At the MACE-MPA-0+D3(BJ) (machine-learned potential) level, O8Pb5SiSn (Imm2, #44) shows a highest Γ-point phonon frequency of the simulation cell of 811.8 cm-1.

According to PBEsol, rhombohedral nickel(III) fluoride (R-3c, #167) (remark: doubtful: the cell's symmetry or starting geometry may have kept it from a lower structure) has a highest Γ-point phonon frequency of the simulation cell of 560.2 cm-1.

At the MACE-MPA-0 (machine-learned potential) level, AcNaPb2S2Se2 (Imm2, #44) shows a highest Γ-point phonon frequency of the simulation cell of 202.2 cm-1 and an energy relative to the composition-weighted average of NaAcPb2S4 and NaAcPb2Se4 in their I4/mmm forms of 4.179 meV per atom.

At the r2SCAN+rVV10 level, cubic GeTe (Fm-3m) shows a highest Γ-point phonon frequency of the simulation cell of 86.70 cm-1.